First-principles data

DFT-PBE run on tetragonal TiRuIrAl in P4mm, No. 99 finished: polycrystalline shear modulus in the Voigt-Reuss-Hill approximation = 95.52 GPa, VRH-averaged elastic modulus E = 250.1 GPa, single-crystal elastic constant C11 = 295.2 GPa, single-crystal elastic constant C12 = 212.2 GPa, single-crystal elastic constant C13 = 137.3 GPa, single-crystal elastic constant C33 = 403.8 GPa
GFN1-xTB (tight binding) run on tetragonal ordered Ge0.75Sn0.25 in P-4m2, No. 115 finished: B_0 = 69 GPa